Task: estimate the r2SCAN+U result for NaCu₃F₆ in Cmmm, orthorhombic.
Answer: field gradient Vzz (Na) -0.79 ×10²¹ V/m², field gradient's asymmetry (Na) 0.27, quadrupole coupling size (Na) 1.99 MHz and highest NQR line (Na) 1.01 MHz

Task: estimate the r2SCAN+rVV10 result for SrYAuTe₃ in P2₁/m, monoclinic.
Answer: field gradient Vzz (Sr) -2.67 ×10²¹ V/m², field gradient's asymmetry (Sr) 0.82, quadrupole coupling size (Sr) 19.7 MHz, highest NQR line (Sr) 3.09 MHz, field gradient Vzz (Y) -1.74 ×10²¹ V/m² and field gradient's asymmetry (Y) 0.73